{"formula": "CuAl2", "sg": "I4/mcm", "case": "copper vacancy (V_Cu)", "xc": "r2SCAN meta-GGA", "relaxation volume in a 192-site supercell [Å3]": -6.1, "d_min(vacancy–Cu) [Å]": 2.33}